We ran r²SCAN+rVV10 on the (001) surface of orthorhombic Rb2TlBr3 (Immm) (film thickness 21.5 Å) and found that its ionization energy is 5.12 eV. When neutral argon at an interstitial site in trigonal BaOsFeO6 (P312) (27-atom host supercell) is calculated with DFT (LDA), the density of states within about 0.4 eV of the Fermi level is 0.494 states/eV per atom, the spin polarisation near the Fermi level is -29.33 %, the net spin moment of the cell is 0.747 μB and the largest spin moment on one atom is 0.941 μB.